1. hydroxylated (101) face of α-cristobalite SiO2 with 4.9 OH nm⁻² present as single silanols, loss peak (mostly the umbrella of CH3 bonded to Si) in the infrared difference spectrum (after less before, reacting groups only, field normal to the surface, 20 cm-1 line width) of the step O-SiMe3* + WF6 → O-WF5* + SiMe3F (earlier: SiMe3(NMe2) binds at O-H and loses NMe2 as HNMe2), 1.6 nm² cell: r²SCAN+rVV10 (remark: not checked against measurements; the product may have lower forms) I_IR lost per cell (one line of equal height) 16 km/mol